Computed values

crystal, case, method, remark, "log10 of the net rate per site in s⁻¹, ignoring competing reactions (150 °C)", "log10 of the net rate per site in s⁻¹, ignoring competing reactions (250 °C)", "log10 of the net rate per site in s⁻¹, ignoring competing reactions (350 °C)"
amorphous HfO2 with 6.7 OH/nm², "reaction [C4H9S]* + ZnEt2 → Et* + [C4H9S]ZnEt (ZnEt2 = diethylzinc) at a full inhibitor layer of butanethiol (bound by BuSH + OH* → C4H9S* + H2O; 3.3 per nm²), less one molecule per cell,, in-plane cell area 1.19 nm², pressure of the gas 10 Pa", transition-state theory on HSE06-D3(BJ)//r2SCAN+rVV10, "not checked against measurements; one patch of a glass that a learned potential made; the product can fall back, so it assumes a further step that takes 1 s; with estimated vibrations", -15.1, -14.4, -11.5